We ran AM05 on InAl2Cu3Y3 (space group Amm2, orthorhombic) (remark: doubtful: it includes the strain energy of another functional's geometry) and found that its formation energy is -0.44 eV per atom.
We ran GGA-PBEsol on the (001) face of clinopyroxene FeNaGe2O6 (5.3 Å film) (remark: not the ground state) and found that its electron affinity is 5.96 eV.
We ran r²SCAN on Al2AgCo (space group P-3m1, trigonal) and found that its lattice constant a is 2.827 Å, its lattice constant c is 8.215 Å, its density is 6.448 g/cm³, its mean distance to the nearest neighbour is 2.537 Å and its shortest distance between two atoms is 2.447 Å.
When the (100) surface of RbIO2F2 (space group Pca21) (8.4 Å film) is calculated with r2SCAN+rVV10, the electron affinity is 2.11 eV.
We ran HSE on O-site P (site 3 of 3) in HfY2MgO6 (space group P2_1/c, monoclinic) (1 in 24) and found that its lattice constant a is 5.406 Å, its lattice constant b is 5.607 Å, its lattice constant c is 9.853 Å, its mean distance from the doped site to its 4 nearest neighbours is 2.554 Å and its change in volume per atom is 5.296 %.
When Zr-site Mo (7-fold site) in CoZr3Si3 (space group C2/m, monoclinic) (1 in 18) is calculated with r²SCAN, the lattice constant a is 9.907 Å, the lattice constant b is 3.829 Å, the lattice constant c is 12.77 Å, the mean distance from the doped site to its 7 nearest neighbours is 2.742 Å and the change in volume per atom is -1.169 %.
When a neutral vacant Se site (site 6 of 8) in ordered Hf0.8Zr0.2S0.4Se1.6 (space group P3m1, trigonal) (45-atom cell, from the pure elements) is calculated with r2SCAN+D3(BJ), the formation energy is 4.12 eV.
We ran PET-OMat-S (machine-learned potential) on MgCd3Zn2Te4S2 (space group Cm) and found that its volume is 30.0 Å³ per atom.
We ran optB88-vdW on the (110) face of WTi2 (space group I4/mmm, tetragonal) (6.8 Å film) (remark: doubtful: it includes the strain energy of another functional's geometry) and found that its surface energy is 2.24 J/m².
We ran GGA-PBEsol on InGeO3 (space group P-31m, trigonal) and found that its bulk modulus is 107 GPa.
When a neutral vacant Zr site (17-fold site) in Zr5Si3N (space group P-31m, trigonal) (54-atom cell) is calculated with GAM, the density of states within about 0.4 eV of the Fermi level is 0.451 states/eV per atom.
We ran HSE on the (110) surface of Ag2Cu7 (space group I4/mmm) (3.9 Å film) (remark: doubtful: it includes the strain energy of another functional's geometry) and found that its surface energy is 1.21 J/m².
We ran HSE on the (010) face of SnSr2O2S2 (space group C2/m, monoclinic) (7.6 Å film) and found that its mean distance to the nearest neighbour is 2.223 Å, its distance between the film's outermost nuclei is 6.085 Å and its shortest distance between two atoms is 1.938 Å.
When ordered SnSi1.5Ge1.5C (space group I-4m2, tetragonal) is calculated with MACE-MPA-0 (machine-learned potential) (remark: doubtful: it relaxed to a cell whose proportions differ from the given one's by over 8%), the bulk modulus is 92 GPa.
We ran GGA-PBEsol on Pt-site Nb in pyrite PtN2 (1 in 8) and found that its substitution energy is -0.07 eV.
We ran GGA-PBEsol on C substituting for N in BaCo2N2 (space group I4/mcm) (1 in 12) and found that its density of states within about 0.4 eV of the Fermi level is 0.341 states/eV per atom.
We ran GGA-PBEsol on neutral antisite vanadium on the Mg sublattice (site 2 of 3) in VMg3O4 (space group P2/c, monoclinic) (32-atom cell, from the pure elements) and found that its formation energy is 2.37 eV.
We ran GGA-PBEsol on Zn substituting for Al (site 3 of 4) in Ru5Rh2Al7 (space group P2/m) (1 in 14) and found that its substitution energy is 1.63 eV.
When the (11-20) face of NiV2TiSi2 (space group R-3m, rhombohedral) (7.4 Å film) is calculated with LDA (remark: doubtful: it includes the strain energy of another functional's geometry), the surface energy is 1.65 J/m².
We ran OFR2 on PdLa3 (space group Cmcm, orthorhombic) and found that its density of states within about 0.4 eV of the Fermi level is 1.371 states/eV per atom.
When the (100) surface of PrMnGe (space group P4/nmm) (8.0 Å film) is calculated with GGA-PBEsol, the magnetic moment is 0.99 μB per atom.
When FeYbGe (space group C2/m, monoclinic) is calculated with GGA-PBEsol (remark: doubtful), the density of states within about 0.2 eV of the Fermi level is 1.782 states/eV per atom.
When In4CuPt2 (space group R-3m, rhombohedral) is calculated with MS0 (remark: doubtful: it includes the strain energy of another functional's geometry), the formation energy is -0.37 eV per atom.
We ran rVV10 on a neutral Te interstitial in 2H-NbTe2 (24-atom cell) and found that its density of states within about 0.4 eV of the Fermi level is 0.521 states/eV per atom.